Calculated properties

We ran HSE06-D3(BJ)//r2SCAN+rVV10 on the etch step (*Si)(*SiH)2SiBr + HF(g) → (*Si)(*SiH)SiBrF + *SiH2 (HF breaking the Si-Si chain bond) on (110) surface of silicon with every outermost atom terminated by a single hydrogen atom (periodic slab with a lateral area of 1.25 nm²) (remark: not checked against measurements) and found that its adsorption energy before reaction (negative if bound) is -0.22 eV, its reaction energy (from the separated reactants to the product) is 0.49 eV and its reaction energy (from the separated reactants to the product, at the best site found) is 0.45 eV. We ran HSE06-D3(BJ)//r2SCAN+rVV10 on the reaction O-SiH(NMe2)2* + H2O → O-SiH(NMe2)(OH)* + HNMe2 (co-reactant's ligand exchange; following O-H* + SiH(NMe2)3 → O-SiH(NMe2)2* + HNMe2; the grafted Si is bonded to one O of the surface) on α-cristobalite SiO$_2$(101) terminated by 4.9 non-geminal single silanol groups per nm² (1.63 nm² slab cell) (remark: not checked against measurements) and found that its adsorption energy before reaction (negative if bound) is -0.74 eV and its reaction energy (from the separated reactants to the separated products, at the best site found) is -0.47 eV.